4H-SiC [P63mc], Mg on Si's site next to interstitial C, on the quasi-cubic site of Si, net spin 0 μB at charge 0 and 1 μB at charge -1 by DD-r2SCAN (remark: such values missed their lab check) => relaxation energy (charge 0, from the geometry of charge -1) 0.76 eV, Huang Rhys factor (charge 0, from the geometry of charge -1) 13, effective phonon energy (charge 0, along the 0/-1 configuration coordinate) 53 meV, relaxation energy (charge -1, from the geometry of charge 0) 0.71 eV, Huang Rhys factor (charge -1, from the geometry of charge 0) 10, effective phonon energy (charge -1, along the 0/-1 configuration coordinate) 66 meV